First-principles data

Crystal  Symmetry  Method  Result
Ir3Ga2S2  R-3m  r2SCAN meta-GGA  electrons per atom (filled shells, S 3p) 4.3; band centre from the Fermi level (filled shells, S 3p) -4.94 eV
La2PN4  Pnma  r2SCAN meta-GGA  field gradient Vzz (P) 0.72 ×10²¹ V/m²; field gradient's asymmetry (P) 0.40
Sc2NiPt9  P4/mmm  r2SCAN meta-GGA  largest spin moment within a sphere 1.27 μB
KLiUBr6  P-31c  r2SCAN+U  energy of formation -1.75 eV per atom
Y2Rh6BC  Fm-3m  r2SCAN meta-GGA  colour CIELAB (L*) 79; colour CIELAB (a*) -2; colour CIELAB (b*) -3; colour CIELAB (C*) 4
HfTiMn  Amm2  r2SCAN meta-GGA  states at Fermi level with spin-orbit coupling 0.99 per eV per atom; cohesive energy with spin-orbit coupling 4.70 eV/atom
NaLi2CeBr6  R3  r2SCAN+U  net moment 0.10 μB per atom
W2Cr3Fe  R-3m  r2SCAN meta-GGA  interband ε2 (0.5 eV) 79; interband ε2 (0.75 eV) 60; interband ε2 (1 eV) 47; interband ε2 (1.25 eV) 41; interband ε2 (1.5 eV) 40; interband ε2 (2 eV) 37
RbOs2O8  P-1  r2SCAN+rVV10  calculated band gap 0.00 eV
Eu2OCl3  C2/m  r2SCAN meta-GGA  field gradient Vzz (O) -2.01 ×10²¹ V/m²; field gradient's asymmetry (O) 0.93; quadrupole coupling size (O) 1.24 MHz; highest NQR line (O) 0.332 MHz
Sc2Pd5Ag  Pbam  r2SCAN meta-GGA  mean Bader basin volume (Sc) 10.0 Å³; mean Bader basin volume (Pd) 18.1 Å³; mean Bader basin volume (Ag) 17.2 Å³
C10H12ClN3O  P-1  r2SCAN+rVV10  electron mass (at 8° from c) 3.9 m_e; electron mass (at 13° from b) 6.7 m_e; electron mass (at 11° from the normal to the bc plane) 22 m_e
AgTaTe4  P-1  r2SCAN+rVV10  states at the Fermi level per eV per atom of its element (Ag 4d) 0.054; states at the Fermi level per eV per atom of its element (Ta 5d) 0.16; states at the Fermi level per eV per atom of its element (Te 5s) 0.009; states at the Fermi level per eV per atom of its element (Te 5p) 0.21
CaAl2SiO6  P2/c  r2SCAN meta-GGA  nearest neighbours (Si–O) 1.62 Å; nearest neighbours (Al–O) 1.72 Å; nearest neighbours (Ca–O) 2.39 Å
AgIn8Ga2  Immm  r2SCAN meta-GGA  electrons per atom (filled shells, Ag 4d) 9.8; band centre from the Fermi level (filled shells, Ag 4d) -5.02 eV; electrons per atom (filled shells, In 5s) 1.3; band centre from the Fermi level (filled shells, In 5s) -4.69 eV; electrons per atom (filled shells, In 5p) 1.8; band centre from the Fermi level (filled shells, In 5p) -3.69 eV
C13H12N4O7  P-1  r2SCAN+rVV10 shifted to the HSE06 gap  refractive index at 589 nm (at 43° from b) 1.50; refractive index at 589 nm (at 10° from c) 2.06; refractive index at 589 nm (at 33° from a) 2.27